HSE06 run on O vacancy with 2 N in place of 2 O beside it near the interface of Al2SiO5 on GaN(0001), 0.8 Å into the amorphous Al2SiO5 from interface 1, the Ga face, (0001), of GaN against Al2SiO5 (remark: one site in one model; a metastable level; includes a wider rearrangement of the stack; its depth differs with its charge; this method missed its lab check) finished: +1/0 CTL relative to the GaN VBM = 0.46 eV
TASK run on gallium vacancy near the heterointerface of pseudomorphic Al₀.₂₅Ga₀.₇₅N grown on GaN(0001), 3.6 Å into the GaN from interface 1, the Ga face, (0001), of GaN against Al0.25Ga0.75N, at a site bonded to 4 N (remark: one site in one model; the defect moves or rebonds away from this site; the same calculation in HSE06 missed its lab check) finished: +3/0 CTL relative to the GaN VBM = 0.13 eV
r²SCAN run on V_Ga near the HfO₂/GaN(0001) interface, 4.2 Å into the GaN from interface 2, the N face, (000-1), of GaN against HfO2, at a site bonded to 4 N (remark: one site in one model; a metastable level in HSE06; the same calculation in HSE06 missed its lab check) finished: 0/-1 CTL relative to the GaN VBM = 0.89 eV
TASK run on a Ga vacancy near the interface of SiO2 on GaN(1-100), 3.4 Å into the GaN from interface 2, at a site bonded to 4 N (remark: one site in one model; a metastable level in HSE06; the defect moves or rebonds away from this site; the same calculation in HSE06 missed its lab check) finished: +3/0 CTL relative to the GaN VBM = 0.39 eV
HISS run on dangling bond on a Si atom bonded to three N, with Br added, near the interface of Si₃N₄ on the polar orientations of GaN, 1.0 Å into the amorphous Si3N4 from interface 2, the N face, (000-1), of GaN against Si3N4 (remark: one site in one model; a lower structure may be missing; the passivant doesn't stay bonded at the defect; the defect moves or rebonds away from this site; a nearby site is lower; a lower state of another sort isn't counted; its rebonding leaves an atom further out short of a bond; the same calculation in HSE06 missed its lab check) finished: +2/+1 CTL relative to the GaN VBM = 1.11 eV
HSE06 run on H interstitial near where pseudomorphic Al₀.₅Ga₀.₅N meets the (0001) face of GaN, 0.1 Å into the Al0.5Ga0.5N from interface 2, the N face, (000-1), of GaN against Al0.5Ga0.5N, bonded to 1 Ga + 1 N at charge +1, bonded to 2 Al + 1 Ga at charge -1 (remark: one site in one model; a metastable level; this method missed its lab check) finished: 0/-1 CTL relative to the GaN VBM = 1.78 eV, trap depth below the GaN conduction band edge, 0/-1 transition = 1.43 eV, 0/-1 CTL relative to the Al₀.₅Ga₀.₅N VBM = 2.12 eV, trap depth below the Al₀.₅Ga₀.₅N conduction band edge, 0/-1 transition = 2.03 eV
TASK run on an O vacancy with added F near the interface of Al2O3 on GaN(0001), 1.1 Å into the amorphous Al2O3 from interface 1, the Ga face, (0001), of GaN against Al2O3 (remark: one site in one model; includes a wider rearrangement of the stack; its depth differs with its charge; the same calculation in HSE06 missed its lab check) finished: +1/-1 CTL relative to the GaN VBM = 2.80 eV